Task: estimate the HSE06 ΔSCF on r²SCAN+rVV10 geometries result for a surface Al atom (bonded to 3 N, and to F of the adsorbate; 0.1 Å below the adsorbate-free surface's top heavy atom) beside reacted hexafluoroacetylacetone (enol) (split into C5H2F5O2 (on Al and N) and F (on Al)) on bare AlN (10-10) substrate (surface concentration Γ = 1.08 nm⁻²) (remark: its lab check passed, but had no case like this; its calibration, in a metal, may not carry over; other products may be lower).
Answer: core-level Al 2p3/2 binding energy (from the vacuum level of the adsorbate-free surface, calibrated to one measured line) 78.34 eV

Task: estimate the r²SCAN ΔSCF on r²SCAN+rVV10 geometries result for a surface Al atom (bonded to 3 O, and to Cl of the adsorbate; 0.3 Å above the adsorbate-free surface's top heavy atom; one of 3 alike) beside reacted WCl6 (split into Cl5OW (with O from the slab, on Al) and Cl (on Al)) on pristine α-Al2O3(0001) (surface concentration Γ = 0.73 nm⁻²) (remark: its lab check passed, but had no case like this; its calibration, in a metal, may not carry over; other products may be lower).
Answer: core-level Al 2p3/2 binding energy (from the vacuum level of the adsorbate-free surface, calibrated to one measured line) 78.60 eV